AsBaO$_{8}$PZr in Cm, no. 8 / r2SCAN+rVV10 (remark: doubtful: it includes the strain energy of another functional's geometry) / formation energy -2.81 eV/atom
Al$_{2}$O$_{6}$SnSr in R$\bar{3}$, no. 148 / DFT-LDA / formation energy -2.96 eV/atom
HfS$_{2}$Te$_{2}$V in P$\bar{6}$m2, no. 187 / HSE06 hybrid DFT (remark: doubtful: it includes the strain energy of another functional's geometry) / formation energy -0.99 eV/atom
CdZn4Se2Te3 in R3m / optB88-vdW / formation energy -0.54 eV/atom
N2H8AtCl in F-43m / MS1 / formation energy -0.50 eV/atom
CZnZr$_{2}$ in P6$_{3}$/mmc, no. 194 / MS2 (remark: doubtful: it includes the strain energy of another functional's geometry) / formation energy -0.55 eV/atom
Ta3Ru in Fm-3m / vdW-DF-cx / formation energy -0.20 eV/atom
CoFe$_{7}$N$_{2}$ in I4/mmm, no. 139 / HSE06 hybrid DFT / formation energy -0.08 eV/atom
Al$_{3}$MnNi$_{2}$ in P4/mmm, no. 123 / DFT (PBEsol) / formation energy -0.53 eV/atom
MgSe$_{3}$Sr$_{2}$ in Immm, no. 71 / LAK / formation energy -1.89 eV/atom
B2 RuV / PET-OMat-S (machine-learned potential) / formation energy -0.22 eV/atom
MgYZn$_{4}$ in P6/mmm, no. 191 / HSE06 hybrid DFT / formation energy -0.30 eV/atom
Au$_{5}$Ti in P$\bar{6}$2m, no. 189 / r2SCAN meta-GGA / formation energy -0.21 eV/atom
trigonal F$_{6}$Li$_{2}$Zr / r2SCAN+D3(BJ) / formation energy -3.71 eV/atom
AsGa$_{2}$In$_{2}$N$_{3}$ in Pm, no. 6 / HSE06 hybrid DFT / formation energy 0.00 eV/atom
Ag$_{4}$CaSb$_{2}$ in R$\bar{3}$m, no. 166 / optB88-vdW / formation energy -0.26 eV/atom